Ti6Ge5(010) [Ibam] contact to SrMnO3(110) [Pm-3m] | r2SCAN+rVV10 with HSE06 band edges (remark: this method failed a lab check: a barrier's change between two metals on one substrate) | electron barrier: 0.05 eV | hole barrier: 1.90 eV
Ac(111) [Fm-3m] contact to CaAgP(10-10) [P-62m] | r2SCAN+rVV10 with HSE06 band edges (remark: this method failed a lab check: a barrier's change between two metals on one substrate) | electron barrier: 0.03 eV | hole barrier: 0.12 eV
ZrH2(101) [I4/mmm] contact to GaTe(20-1) [C2/m] | r2SCAN+rVV10 with HSE06 band edges (remark: this method failed a lab check: a barrier's change between two metals on one substrate) | electron barrier: 0.41 eV | hole barrier: 1.24 eV
Ga contact on Si(100) | r2SCAN with HSE06 band edges | electron barrier: 0.75 eV | hole barrier: 0.37 eV; vs measured: Ga on Si: Schottky barrier for electrons 0.72 eV (C-V)